Computed values

crystal; system; method; remark; common logarithm of the forward rate coefficient in s⁻¹, with zero-point correction, at 125 °C; common logarithm of the forward rate coefficient in s⁻¹, with zero-point correction, at 400 °C
N dangling bond (backed by two Si) near the interface of Si3N4 on the polar faces of Al0.25Ga0.75N; 2.4 Å into the amorphous Si3N4 from interface 2, the N face, (000-1), of Al0.25Ga0.75N against Si3N4, total charge 0, reaction: N-H + H′2 → N-H′ + HH′; HSE06 + transition-state theory with a kT/h prefactor; "one path at one site in one model; an end point may not be fully relaxed; more than one step, with one saddle converged; not checked against measurements"; -1.1; 4.9